Simulation summary

PBEsol on rescaled r2SCAN geometries predicts that a free-standing [10-10] NW (diameter 0.78 nm) of Ti (P6_3/mmc) (periodic cell containing 14 atoms) (remark: not checked against measurements; partly reconstructed from the ideal cut) has an excess energy over the bulk crystal (0 K) of 1.111 eV/atom and an excess energy per nominal surface area (0 K) of 2.05 J/m².

PBEsol on rescaled r2SCAN geometries gives a free-standing [100] NW (diameter 0.62 nm) of Al3Zr (I4/mmm) (D0_23, 7-atom axial repeat (Al5Zr2)) (remark: not checked against measurements) an excess energy over the bulk crystal (0 K, surplus atoms referred to Zr metal) of 1.480 eV/atom and an excess energy per nominal surface area (0 K, surplus atoms referred to Zr metal) of 2.14 J/m².

PBEsol on rescaled r2SCAN geometries predicts that a free-standing 0.56 nm thick (100) film of PdSi (Pnma) (8 atomic layers, both faces Si-terminated and cut 0.97 Å above the next Pd layer) (remark: not checked against measurements) has an excess energy over the bulk crystal (0 K) of 0.580 eV/atom and an excess energy per nominal surface area (0 K) of 1.78 J/m².

PBEsol on rescaled r2SCAN geometries predicts that a free-standing [2-1-10] NW (diameter 1.35 nm) of Al3Ir (P6_3/mmc) (modeled as a periodic Al30Ir10 cell of 40 atoms) (remark: not checked against measurements) has an excess energy over the bulk crystal (0 K) of 0.494 eV/atom and an excess energy per nominal surface area (0 K) of 1.75 J/m².

DFT-r2SCAN predicts that a freestanding 0.22 nm (100) film of TaN (Fm-3m) (number of atomic layers N = 1) (remark: not checked against measurements; magnetic here, unlike the bulk, perhaps spuriously) has an excess energy over the bulk crystal (0 K) of 0.959 eV/atom and an excess energy per nominal surface area (0 K) of 1.59 J/m².

DFT-PBEsol predicts that a freestanding 0.69 nm (100) film of Ni (Fm-3m) (4-atomic-layer-thick film) (remark: not checked against measurements) has an excess energy over the bulk crystal (0 K) of 0.491 eV/atom and an excess energy per nominal surface area (0 K) of 2.63 J/m².